encounter complex in the gas-phase protolytic reaction of Al(CH₃)₂(OH) with H₂O yielding Al(CH₃)(OH)₂ and CH₄, spin singlet | r2SCAN-D4//ωB97X-D3(BJ) (remark: not checked against measurements) | ΔH(298 K) relative to separated reactants: -75.8 kJ mol⁻¹
α-quartz silicon(IV) oxide (space group P3₂21), complex of a Mg-for-Si substitution and an O-site vacancy, total magnetization (μB): 1 for q = +1, 0 for q = 0 | HSE06 | (+/0) CTL above the VBM: 1.33 eV | (+/0) CTL below the CBM: 6.49 eV
zinc-blende GaAs (space group F-43m), As on Ga's site next to Ga on As's site, charge +1, spin 1/2, about Cs symmetry, nucleus: Ga with 3 Ga at 2.39 to 2.49 Å and 1 As at 2.52 Å, part of the defect and with the most spin | DD-PBE0 on HSE06 geometries (remark: probably depends on the cell's size; sensitive to the k-mesh; the isotropic part lacks core polarization) | isotropic hf interaction constant a of ⁶⁹Ga: -58.7 MHz | b(⁶⁹Ga) (axial hf term, A∥ = a + 2b): 67.4 MHz
B1 tantalum(IV) carbide, Pd-for-Ta substitution | PBEsol (remark: not checked against measurements) | ΔE_f at a hydrostatic volume change ΔV/V_0 = -1.5%: 30 meV | ΔE_f at a hydrostatic volume change ΔV/V_0 = +1.5%: -35 meV | change in defect formation energy at -2% biaxial strain in the (001) plane: -24 meV | change in defect formation energy at +2% biaxial strain in the (001) plane: -140 meV | strain-induced shift in formation energy, uniaxial stress along [100], ε = -1%: 4 meV | strain-induced shift in formation energy, uniaxial stress along [100], ε = +1%: -30 meV
amorphous La₂Si₂O₇ network, reaction La-O + H2 → La-H + H-O of one molecule with one La-O bond, one scissile bond of 2.36 Å chosen for a low-energy transition state and product, 7 O around the attacked La, 3 La around the leaving O at 109° and 110° to the scissile bond | r2SCAN+rVV10 (remark: a learned potential made the glass; the attacked bond doesn't fully break) | calculated zone-centre energy gap of the cell at the reaction's saddle point: 4.42 eV | calculated Γ-point electronic gap of the cell in the reaction's final state: 4.04 eV
amorphous multicomponent oxide with In, Ga and Zn cations in a mole ratio of 2:1:2, Ga atom (bonded to 5 O; to 4 O without the defect; 3.13 Å from the defect) at interstitial H (charge +1; as a hydroxyl; nearest metals Zn at 2.4 Å, Zn at 2.5 Å, Zn at 2.5 Å, In at 2.6 Å and In at 3.0 Å) | LAK on r2SCAN geometries (remark: such values missed their lab check; a learned potential made the glass; includes a lasting rearrangement of the glass) | ⁷¹Ga quadrupolar coupling constant C_Q: -22.4 MHz
an N vacancy near the interface of Si3N4 on the polar faces of GaN, 6.0 Å into the GaN from interface 2, the N face, (000-1), of GaN against Si3N4, at a site bonded to 4 Ga | HSE06 (remark: one site in one model; a metastable level; this method missed its lab check) | (+3/+2) charge transition level above the VBM of GaN: 0.47 eV | (+3/+2) charge transition level below the CBM of GaN: 2.74 eV | Fermi level above the amorphous Si₃N₄ VBM at which charge states +3 and +2 have equal formation energy: 0.23 eV | CTL (+3/+2) depth below the a-Si₃N₄ CBM: 4.22 eV | (+2/+1) charge transition level above the VBM of GaN: 0.41 eV | (+2/+1) charge transition level below the CBM of GaN: 2.80 eV
a-InGaO (In:Ga = 3:1), 108 O atoms, melt-quench model no. 6, without defects | r²SCAN (remark: not checked against measurements; a learned potential made the glass) | standard deviation of per-atom O 1s binding-energy shifts in the initial-state approximation: 0.33 eV | lowest O 1s binding energy relative to the mean over O atoms (initial state): -0.74 eV | most positive initial-state O 1s chemical shift from the average binding energy of these oxygen atoms: 0.85 eV
gaseous GaCl2(iPr-amd), name: dichloro(N,N'-diisopropylacetamidinato)gallium | ωB97M-V without VV10//ωB97X-D3(BJ) (remark: not checked against measurements) | static isotropic electronic polarizability α_iso: 24.9 Å^3
amorphous multicomponent oxide with In, Ga and Zn cations in a mole ratio of 5:1:3, O atom (bonded to 4 In; 3.28 Å from the defect) at interstitial H (charge +1; as a hydroxyl; nearest metals Ga at 2.5 Å, In at 2.6 Å, In at 2.6 Å, In at 2.9 Å and In at 3.1 Å) | HSE06 on r2SCAN geometries (remark: such values missed their lab check; a learned potential made the glass) | NQCC C_Q for ¹⁷O: 2.39 MHz
rutile TiO₂ codoped with 1 Be_Ti and 2 Sb_Ti per 16 f.u., lowest-energy config. found, stress σ = 0, s.g. P1 | DD-PBE0 on r2SCAN+rVV10 geometries (remark: not checked against measurements; the rutile cell is partly reconstructed; the rutile cell can't hold a distortion that may lower it) | calculated electronic band gap: 3.37 eV
enol acetylacetone adsorbed on clean Au(111), coverage 0.86 × 10¹⁴ cm⁻², molecular state | r2SCAN+rVV10 (remark: this method missed its lab check; the real surface's reconstruction is left out) | adsorbate binding energy E_b (more negative = stronger binding): -0.86 eV
amorphous Al₂O₃ surface with OH at an areal density of 7.2 nm⁻², surface O atom (bonded to H and Al, and to Hf of the adsorbate; donating an H bond to N; 0.5 Å below the adsorbate-free surface's top heavy atom) beside intact adsorbed Hf(NEt2)4, surface coverage 0.45 nm⁻² | HSE06 ΔSCF on r2SCAN+rVV10 geometries (remark: its lab check passed, but had no case like this; one small patch, and a learned potential made the glass; the surface is metastable, as it has a lower form; at best metastable, as a reacted form is lower) | O 1s binding energy (referenced to the vacuum level of the adsorbate-free surface, calibrated to one measured line): 535.86 eV | oxygen 1s core-electron binding energy shift (ΔCEBE) from the same level in the substrate: -0.13 eV
amorphous In-Ga oxide (In:Ga = 1:5), Ga atom (with a share of the trapped electrons; neighbours O at 1.87, 1.88 and 1.91 Å; nearest metal Ga at 2.38 Å; 4.16 Å from the defect) at interstitial H (charge -1; as a hydroxyl; nearest metals Ga at 2.6 Å, Ga at 2.6 Å, Ga at 2.8 Å, Ga at 2.8 Å and In at 3.0 Å) | HSE06 on r2SCAN geometries (remark: such values missed their lab check; a learned potential made the glass; the structure isn't a minimum in HSE06; metals trap two of the electrons, and in HSE06 such forms are almost never as stable as charge +1; includes a lasting rearrangement of the glass; the sign means little, as η is near 1) | ⁷¹Ga quadrupolar coupling constant C_Q: -18.4 MHz | EFG asymmetry parameter η: 0.88
GaN(101̄0) with one NH₂ on each top Ga and one H on each top N, with adsorbed OH, coverage 1.01 × 10¹⁴ cm⁻², molecular state | ωB97M-V//r2SCAN+rVV10 (remark: not checked against measurements; at best metastable, as a reacted form is lower in r2SCAN+rVV10) | adsorbate binding energy E_b (more negative = stronger binding): -0.46 eV
Si(OEt)4 adsorbed on aminated monoclinic HfO2(001), with 3.8 bridging NH2 and 3.8 bridging OH per nm², coverage 0.95 × 10¹⁴ cm⁻², molecular state | r2SCAN+rVV10 (remark: the surface is metastable, as it has a lower form) | distortion energy of the surface on adsorption: 0.59 eV | adsorbate deformation energy: 3.10 eV | adsorbate-slab interaction energy, excluding deformation energies: -5.11 eV | nonlocal correlation contribution to the adsorption energy (dispersion): -0.97 eV
cleavage of the Ge–Si bond by HF in water for the GeH₂(SiH₃)-SiH₃ cluster model of SiGe, 4 more waters included explicitly, 1 mol dm⁻³ etchant, proceeds directly with no adduct | ωB97M-V/C-PCM//B3LYP-D4 (remark: this method missed its lab check; ωB97M-V's barriers for Ge and SiGe are far above those from measured etch rates) | overall free-energy barrier ΔG‡ (25 °C, largest climb from the reactants or any earlier minimum): 182.5 kJ mol⁻¹ | log10 of the per-bond transition state theory rate in s⁻¹ at 25 °C in 1 M etchant: -19.2
TiN(111) with a mixed O/OH termination (O:OH = 2:1) filling all sites of the next N layer, Hf atom (in C11H24HfN3, which has no bond to the surface; bonded to 3 N and 5 C) of reacted HfCp(NMe2)3 (turned into C11H24HfN3 (with H from the slab, with no bond to the surface)), surface coverage 0.62 nm⁻² | r2SCAN ΔSCF on r2SCAN+rVV10 geometries (remark: not checked against measurements; an idealized termination; other products may be lower; less sure for a transition metal in a compound) | initial-state part of the Hf 4f7/2 shift (relative to Hf bonded to 3 N and 5 C in gaseous HfCp(NMe2)3, after adding the adsorbate-free surface's work function): 2.08 eV
elemental silicon (space group Fd3̄m), Si-site O impurity at the Frank partial bounding an extrinsic stacking fault, Burgers vector 1/3⟨111⟩, line along ⟨110⟩, fault plane (111), core structure: 5/7 ring, with every atom fourfold, one defect per 15.4 Å of line | HSE06 on r2SCAN geometries (remark: the same calculation in r2SCAN missed its lab check) | binding energy to the dislocation (positive = attractive) at a Fermi level 0.19 eV above the VBM: 2.27 eV | binding energy to the dislocation (positive = attractive) at a Fermi level 0.8 eV above the VBM: 2.27 eV
amorphous multicomponent oxide with In, Ga and Zn cations in a mole ratio of 4:1:1, Ga atom (bonded to 4 O; 3.06 Å from the defect) at interstitial H (charge -1; as a hydroxyl; nearest metals In at 2.6 Å, In at 2.6 Å, In at 2.7 Å, Ga at 3.1 Å and In at 3.1 Å) | HSE06 on r2SCAN geometries (remark: such values missed their lab check; a learned potential made the glass; metals trap two of the electrons, and in HSE06 such forms are almost never as stable as charge +1; includes a lasting rearrangement of the glass) | ⁷¹Ga quadrupolar coupling constant C_Q: 12.1 MHz
InAl3As4 (space group P-43m), interstitial N, an ordered alloy | HSE06 (remark: a lower state may be missing; this method missed its lab check) | (+/0) CTL above the VBM: 0.29 eV | (+/0) CTL below the CBM: 1.86 eV | (0/-) CTL above the VBM: 0.99 eV | (0/-) CTL below the CBM: 1.16 eV | (-/3-) CTL above the VBM: 1.78 eV | (-/3-) CTL below the CBM: 0.37 eV
second intermediate of Zr-O bond cleavage by F⁻ in water, computed on the Zr(OH)₃-OZr(OH)₃ cluster model of ZrO₂, 2 further explicit waters, etchant at 1 mol/L, a path on which the metal first binds the new group; at this point: with the bond whole and a new group other than water on the metal | ωB97M-V/SMD//B3LYP-D4 | WBI of the Zr–O bond to the leaving group: 0.45 | intrinsic atomic orbital (IAO) charge on the Zr center: 1.74 e | IAO charge q(O) of the leaving atom: -0.84 e | Wiberg bond index (WBI) for the new Zr-F bond: 0.58
the reaction AlCl3* → AlCl2* + Cl* on Al/Ir-terminated IrAl(110) precovered with 9.8 F per nm², 1.02 nm² cell | optB88-vdW//rev-vdW-DF2 (remark: the same calculation in rev-vdW-DF2 missed its lab check on clean surfaces' barriers; the layer has a lower arrangement that the search missed; the surface itself rearranges; counts from the reactant's rearranged layer; the search may have missed a lower arrangement of the layer; may include a further rebuilding of the surface; it binds differently on the clean surface; the clean surface's value is doubtful) | difference in gas-referenced transition-state energy between the covered and clean surfaces (covered − clean): -0.52 eV
isolated Mg adatom on Pd(111) | RPBE (remark: the same calculation in r2SCAN+rVV10 missed its lab check on metal adatoms; the slab's magnetism may be an artefact) | adatom adsorption energy E_ads (gas-phase atom as zero, negative if bound): -2.303 eV